Calculated properties

compound & case & theory & remark & ΔBE(Cu 2p3/2) vs. the substrate peak [eV] \\
\hline
Cu₂O(111) (clean surface) & surface Cu atom (bonded to O, and to Cl of the adsorbate; 0.7 Å below the adsorbate-free surface's top heavy atom; Cu-O 1.85 Å, Cu-adsorbate Cl 2.10 Å) beside reacted Si(nPr)Cl3 (split into C3H7Cl2Si (on Cu and O) and Cl (on Cu)), areal coverage of 0.81 per square nanometer & HSE06 ΔSCF on r2SCAN+rVV10 geometries & its lab check passed, but had no case like this; another termination may be more stable; the surface is metastable, as it has a lower form; includes a rearrangement of the slab; other products may be lower; less sure for a transition metal in a compound & 0.33 \\